First-principles data

1. amorphous indium gallium zinc oxide with an atomic ratio of In:Ga:Zn = 2:1:3, O atom (bonded to 1 In and 2 Ga; 2.82 Å from the defect) at an O vacancy (charge +2; the missing O was bonded to 1 Ga and 3 Zn; nearest metals Zn at 2.3 Å, Zn at 2.4 Å, Zn at 2.6 Å, Ga at 3.0 Å and Zn at 3.4 Å): r²SCAN (remark: such values missed their lab check; a learned potential made the glass) ¹⁷O quadrupolar coupling constant C_Q 5.11 MHz, electric field gradient asymmetry parameter 0.41
2. amorphous ternary oxide containing indium and gallium in a mole ratio of 2 to 1, O atom (bonded to 3 In at 2.08 to 2.10 Å), non-defective cell, melt-quench realization 5: r²SCAN (remark: such values missed their lab check; a learned potential made the glass) ¹⁷O quadrupolar coupling constant C_Q 4.45 MHz, electric field gradient asymmetry parameter 0.32
3. silicon dangling bond with one oxygen and two silicon neighbors close to the interface of a HfO2/SiO2 bilayer on Si(001) (model 2), 0.5 Å into the Si from interface 4, the lower (001) face of Si against SiO2, total charge 0, reaction: Si-H → H in one of that atom's back bonds: HSE (remark: one path at one site in one model; this method missed its lab check) activation barrier in the forward direction 2.04 eV, reverse activation energy 0.11 eV, reaction energy, ΔE 1.93 eV
4. β-Si3N4(0001) with 6.0 NH2 and 6.0 NH per nm², etch step (*N)2(*NH)Si(OH) + HCl(g) → (*N)2SiCl(OH)···*NH2 (HCl adding across the Si-N back bond (to *NH)), 1.50 nm² cell: r2SCAN+rVV10 (remark: a proton is already shared or passed in the adsorbed state) ZPE correction to the reactant adsorption energy 0.15 eV
5. amorphous In-Ga oxide (In:Ga = 1:2), Ga atom (bonded to 4 O at 1.84 to 1.88 Å), defect-free, quenched sample 6: HSE06 on r2SCAN geometries (remark: such values missed their lab check; a learned potential made the glass) ⁷¹Ga QCC (C_Q) -19.0 MHz
6. diamond-cubic Ge (Fd-3m), S on Ge's site, charge +2: r²SCAN S–Ge distance to the 4 nearest Ge neighbors 2.54 Å, S–Ge stretching force constant for the 4 nearest Ge neighbors 1.1 eV/Å²
7. the reaction AlCl3* → AlCl2* + Cl* on Al/Co-terminated CoAl(110) precovered with 6.6 Cl per nm², 0.91 nm² cell: harmonic transition-state theory on optB88-vdW//rev-vdW-DF2 (remark: the same calculation in rev-vdW-DF2 missed its lab check on clean surfaces' barriers; the layer rearranges into a higher form than its reference, and a lower one may exist; an adsorbed state may be short-lived; the saddle has no imaginary mode on a rigid slab; may be too fast, as any rise to the separated fragments isn't counted) log₁₀ of the forward rate constant kf (s⁻¹) at 200 °C 5.1, log₁₀ of the forward rate constant kf (s⁻¹) at 300 °C 6.4, log₁₀ of the forward rate constant kf (s⁻¹) at 400 °C 7.3
8. a shorted capacitor of wurtzite AlN (0001) between Ti-ended TiN(111) electrodes, 8 cation planes thick, rock-salt TiN strained to fit the film, abrupt single-domain model, with 1 N added for each outermost cation at its top interface, at the top electrode: RPBE on r2SCAN+rVV10 geometries (remark: the same calculation in r2SCAN+rVV10 missed its lab check; an electrode reconstructed; includes any change in the interface's bonding) n-type Schottky barrier for P away from the electrode relative to P toward it 0.68 eV
9. interstitial Cl in amorphous In-Ga-Zn oxide (In:Ga:Zn = 3:2:1), mean over sites: HSE06 + transition-state theory with r2SCAN prefactors (remark: a learned potential made the glass; not checked against measurements; a lower hop is often missed; one hop doesn't show how mobile it is) log10 ν for the lowest-barrier Cl move to another site, ν in s⁻¹, q = -1, at 100 °C -5.0, log10 ν for the lowest-barrier Cl move to another site, ν in s⁻¹, q = -1, at 250 °C 0.1, log10 ν for the lowest-barrier Cl move to another site, ν in s⁻¹, q = -1, at 400 °C 2.9
10. Y-O bond-breaking reaction in wet etching of Y silicate by aqueous H3PO4 (cluster model Y(OH)2(H2O)-OSi(OH)3), 3 additional explicit water molecules, 1 M etchant, alternative to the lowest pathway found, incoming group binds to the metal first: ωB97M-V/SMD//B3LYP-D4 (remark: this method missed its lab check; the metal has fewer neighbors than in many solids, so may react far more easily than its film; the metal may hold too few waters; ωB97M-V's barriers on metals are below measured ones; forms with a further bridge, which can be much lower, were left out) maximum Gibbs energy rise from the reactants or any minimum to a later transition state at 25 °C 46.4 kJ/mol
11. bare cubic TaN(100), distorted, surface Ta atom (bonded to 5 N, and to N of the adsorbate; 0.6 Å below the adsorbate-free surface's top heavy atom) beside intact adsorbed HNMe2, coverage 0.65 per nm²: PBEsol ΔSCF on r2SCAN+rVV10 geometries (remark: its lab check passed, but had no case like this; the thin slab distorts; the surface is metastable, as it has a lower form; the slab is probably too thin, so it may be 0.4 eV off) XPS chemical shift of Ta 4f7/2 from the substrate component -0.15 eV
12. single hydrogen atom on a pristine suspended single-layer 1H-WS2 membrane, where the atom lands: rev-vdW-DF2 on r2SCAN+rVV10 geometries net spin magnetic moment μs 1 μB
13. SiH2Cl2* → SiHCl2* + H* step on PtSi(011) with Si termination, axes b < a < c, and 5.1 F per nm² preadsorbed, slab area 1.58 × 10⁻¹⁴ cm² per cell: rev-vdW-DF2 Si–H distance in the transition state, breaking bond 1.80 Å, transition-state imaginary-mode wavenumber with immobile slab atoms, sign dropped 114 cm⁻¹, q_ads(TS), net Bader charge 0.25 e, ZPE correction to Ea,fwd -0.04 eV
14. α-cristobalite SiO2(101) with 4.9 single silanols per nm², band of the bend of OH bonded to Si (the lower in wavenumber of 2 such; one mode per cell) at the reacting site before the step O-Ru(C5H5)* + H2O + H2O → O-Ru(OH)* + CpH + H2O (earlier: RuCp2 binds at O-H and loses Cp as CpH), 1.6 nm² cell: rev-vdW-DF2 (remark: such values missed their lab check in r2SCAN+rVV10) harmonic vibrational wavenumber ν̃ 984 cm⁻¹
15. SiH3CH3 adsorbed on Ni-terminated δ-Ni2Si(100) (axes b < a < c) precovered with 2.9 PF3 per nm², slab area 1.05 × 10⁻¹⁴ cm² per cell: r2SCAN+rVV10//rev-vdW-DF2 (remark: the same calculation in rev-vdW-DF2 missed its lab check on clean surfaces; it may split as it lands) adsorption energy E_ads (negative = bound) -1.82 eV, change in adsorption energy relative to the clean surface (positive = weaker binding) 0.27 eV
16. amorphous Ga-Zn oxide (Ga:Zn = 5:1), Ga atom (bonded to 5 O; 3.53 Å from the defect) at an O vacancy holding two H (charge +2; as one H on metal and a hydroxyl; the missing O was bonded to 3 Ga; nearest metals Ga at 1.8 Å, Ga at 2.0 Å, Ga at 2.2 Å, Ga at 3.1 Å and Zn at 3.6 Å): r²SCAN (remark: such values missed their lab check; a learned potential made the glass) ⁷¹Ga QCC (C_Q) 11.6 MHz, electric field gradient asymmetry parameter 0.83
17. gaseous GaCl2(NMe3), name: dichloro(trimethylamine)gallium: binary-encounter-Bethe (BEB) theory on G0W0 levels//ωB97X-D3(BJ) (remark: not checked against measurements) total electron impact ionisation cross-section at 8 eV 0.0405 Å², total electron impact ionisation cross-section at 10 eV 0.319 Å², total electron impact ionisation cross-section at 12 eV 1.12 Å², total electron impact ionisation cross-section at 15 eV 3.54 Å², total electron impact ionisation cross-section at 20 eV 8.29 Å², total electron impact ionisation cross-section at 30 eV 14.9 Å²
18. O interstitial near the amorphous HfO2/amorphous In3GaZn2O8 interface, a-In3GaZn2O8, 0.3 Å from interface 2, neighbours 1 Hf + 1 In + 1 O at q = 0, 2 Hf + 1 In at q = -2: HSE (remark: one site in one model; the glass itself may hold the carrier; its depth differs with its charge; this method missed its lab check) 0/-2 trap level above the valence band edge of amorphous In3GaZn2O8 2.15 eV, conduction band minimum of amorphous In3GaZn2O8 minus the (0/-2) charge transition level 0.12 eV, 0/-2 trap level above the valence band edge of amorphous HfO2 2.12 eV, conduction band minimum of amorphous HfO2 minus the (0/-2) charge transition level 3.43 eV
19. tetragonal (P42/nmc) HfO2 with Mg on 3.12% of the cation sites, compensating vacancies on 1.56% of the O sites and uncompensated vacancies on 3.12% of the O sites, stress-free, one quasi-random Hf31MgO61 cell: HSE (remark: not checked against measurements; the tetragonal cell is distorted, and is tetragonal only on average; the cell is held, and may deform if free) mean electronic dielectric constant 4.59
20. the reaction chd* → cyclo[CH2CHCHCHCHCH]* + H* on Mo(110) precovered with 10.7 O per nm², 1.12 nm² cell, chd: 1,3-cyclohexadiene: rev-vdW-DF2 (remark: this method missed its lab check on clean surfaces' barriers; the layer rearranges into a higher form than its reference, and a lower one may exist; the layer has a lower arrangement that the search missed) forward activation barrier from the adsorbed reactant 0.33 eV
21. amorphous ternary oxide containing indium and gallium in a mole ratio of 3 to 1, In atom (neighbours O at 2.12, 2.15, 2.18, 2.26 and 2.34 Å; H at 1.90 Å; nearest metal In at 3.22 Å; 1.9 Å from the defect) at two interstitial H from a split H2 (charge 0; as one H on metal and a hydroxyl; the metals nearest to either H are In at 1.9 Å, In at 2.4 Å, Ga at 2.4 Å, In at 2.5 Å and In at 2.9 Å): r2SCAN ΔSCF (remark: not checked against measurements; a learned potential made the glass) In 3d core-level binding energy shift relative to the In average in the defect-free film -0.04 eV
22. amorphous ternary oxide containing gallium and zinc in a mole ratio of 1 to 2, O atom (bonded to 1 Ga and 2 Zn; to 1 Ga and 3 Zn without the defect; 3.71 Å from the defect) at an O vacancy (charge +2; the missing O was bonded to 3 Zn; nearest metals Zn at 1.8 Å, Zn at 1.9 Å, Ga at 3.0 Å, Ga at 3.1 Å and Ga at 3.2 Å): LAK on r2SCAN geometries (remark: such values missed their lab check; a learned potential made the glass; includes a lasting rearrangement of the glass; the sign means little, as η is near 1) ¹⁷O quadrupolar coupling constant C_Q -3.19 MHz
23. gas-phase dipolar dissociation e⁻ + NbF5(NH3) → NbF5⁻ + NH3⁺ + e⁻: CCSD(T)//ωB97X-D3(BJ) (remark: not checked against measurements) thermochemical onset at 0 K 9.47 eV
24. gaseous PtH(CH3)3(CO): ωB97X-D3(BJ) (remark: a species has a lower, rearranged form) electric dipole magnitude 1.92 D
25. amorphous indium gallium zinc oxide with an atomic ratio of In:Ga:Zn = 2:3:1, O atom (bonded to 1 In, 1 Ga and 1 Zn at 1.84 to 2.17 Å), non-defective cell, melt-quench realization 6: r²SCAN (remark: such values missed their lab check; a learned potential made the glass) ¹⁷O quadrupolar coupling constant C_Q 4.80 MHz, electric field gradient asymmetry parameter 0.21
26. otherwise clean Si(111)-2×2 with adatoms, band of the Si-H stretch of SiH bonded to four Si (one mode per cell) at the reacting site before the step H* + H* → H2(g) (at an adatom and the nearest rest atom (Si-H and Ge-H)), computational cell 1.5 nm² in area: rev-vdW-DF2 harmonic vibrational wavenumber ν̃ 2045 cm⁻¹
27. cubic Mg3CdTe4 (#215), substitutional platinum impurity at the cadmium site, chemically ordered alloy: DD-RSH-CAM zero-phonon line for hole capture in charge state -1 1.81 eV, dFC (hole capture, initial charge state -1) 0.31 eV, mean phonon energy of the q → q + 1 hole-capture transition with q = -1 23 meV, lower bound on the Huang–Rhys factor S for hole capture in charge state -1 13.5, classical energy barrier for hole capture by multiphonon emission at charge -1 1.85 eV, emission peak energy for radiative hole capture in charge state -1 1.51 eV
28. amorphous ternary oxide containing indium and gallium in a mole ratio of 1 to 5, O atom (bonded to 3 Ga at 1.88 to 1.90 Å), non-defective cell, melt-quench realization 6: r²SCAN (remark: such values missed their lab check; a learned potential made the glass) ¹⁷O quadrupolar coupling constant C_Q 5.93 MHz, electric field gradient asymmetry parameter 0.29
29. gas-phase reaction Sc(iPr)3 → Sc(iPr)2 + iPr: a collision-limit estimate on CCSD(T)//PBE0-D3(BJ) (remark: not checked against measurements) log10 of the upper-bound first-order rate constant (s⁻¹) in the high-pressure limit at 400 °C -2.1
30. isolated Pd atom on the clean (101) surface of anatase-phase TiO2: rev-vdW-DF2 (remark: the same calculation in r2SCAN+rVV10 missed its lab check on metal adatoms) energy change on adsorbing an isolated atom on the surface (negative if bound) -1.833 eV
31. sixfold-coordinated site on GaF3(01-12), reaction Ga* + 3 F* + 3 HNMe2(g) → Ga vacancy + Ga(NMe2)3(g) + 3 HF(g) at a top Ga atom (originally bonded to 6 F), periodic surface cell, 2.01 nm² in area: rev-vdW-DF2//r2SCAN+rVV10 (remark: r2SCAN+rVV10 missed its lab check on which materials etch) overall reaction energy per removed atom 5.00 eV
32. step AlH2* + CuCl* → AlH2Cl* + Cu* on θ-CuAl2(101) terminated by Al/Cu: harmonic transition-state theory on optB88-vdW//rev-vdW-DF2 (remark: the same calculation in rev-vdW-DF2 missed its lab check on barriers) log₁₀(k1/s⁻¹), forward step, per site with θ = 1 for each adsorbed reactant, T = 200 °C 10.2, log₁₀(k1/s⁻¹), forward step, per site with θ = 1 for each adsorbed reactant, T = 300 °C 10.6, log₁₀(k1/s⁻¹), forward step, per site with θ = 1 for each adsorbed reactant, T = 400 °C 10.8, base-10 logarithm of the per-site reverse rate constant in s⁻¹ at 300 °C and unit coverages 8.8